DFT results

orthorhombic Mg₂NaCsAsP (space group Imm2, no. 44)
functional: DFT (PBEsol)
remark: doubtful
average high-frequency dielectric constant: 7.115
static refractive index n(0) averaged over directions: 2.667

monoclinic Au₂RbCs₃AsP (space group Pm, no. 6), with the lattice vectors of Cs₃KAu₂AsP
functional: DFT (PBEsol)
remark: doubtful
average high-frequency dielectric constant: 7.493
static refractive index n(0) averaged over directions: 2.737